DFT results

Within r²SCAN+rVV10, Ru3Mo2C2N3 (R3m) (at 16 GPa) (remark: doubtful: the average over energy may be far from the value at the Fermi level itself, and can even change the other way) is found to have a density of states within about 0.2 eV of the Fermi level of 0.471 states/eV per atom.

Within TM, Cr3Mo5 (Im-3m, #229) is found to have a density of states within about 0.2 eV of the Fermi level of 0.623 states/eV per atom.

Within DFT-HSE06, TiIr (P4/mmm, #123) (+1.8% shear deformation between [001] and [100]) is found to have a density of states within about 0.2 eV of the Fermi level of 0.583 states/eV per atom, a mean Fermi velocity of 5.769 10⁵ m/s, an energy relative to the unstrained cell of 1.066 meV/atom and a shear stress of 1.403 GPa.

NaUO4 (R-3m, #166) (+3.6% biaxial strain in (0001), no Poisson relaxation) was studied in OFR2, where its density of states within about 0.2 eV of the Fermi level equals 0.459 states/eV per atom, its energy relative to the unstrained cell equals 31.75 meV/atom and its mean in-plane stress, positive in tension equals 9.997 GPa.

Within OFR2, Sr2PtCoSi2 (P-4m2, #115) (+1.6% biaxial strain in (001), no Poisson relaxation) is found to have a density of states within about 0.2 eV of the Fermi level of 0.620 states/eV per atom and a mean in-plane stress, positive in tension of 1.799 GPa.

cubic CaVO3 (Pm-3m) was studied in optB88-vdW, where its density of states within about 0.2 eV of the Fermi level equals 0.325 states/eV per atom, its spin polarisation near the Fermi level equals 13.01 % and its largest spin moment on one atom equals 0.308 μB.

Ti3NbCu2 (P4/mmm, #123) ((100) biaxial strain, ε = +2.4%) was studied in DFT-PBEsol, where its density of states within about 0.2 eV of the Fermi level equals 1.425 states/eV per atom and its mean in-plane stress, positive in tension equals -1.532 GPa.

MnP-type molybdenum monoarsenide was studied in DFT-HSE06, where its density of states within about 0.2 eV of the Fermi level equals 0.348 states/eV per atom.